DFT results

1. diffusion of the pair of substitutional Ni and a vacancy on Si sites along the (114)[1-10] symmetric tilt grain boundary in C11b MoSi2: GGA-PBEsol (remark: not checked against measurements; may be too low, as the bulk's cell is small) migration barrier in the easiest direction minus the bulk's, plus the segregation energy -4.03 eV
2. diffusion of the pair of substitutional S and a vacancy on Si sites along the (114)[1-10] symmetric tilt grain boundary in C11b WSi2: r²SCAN (remark: not checked against measurements) migration barrier in the easiest direction minus the bulk's, plus the segregation energy -1.83 eV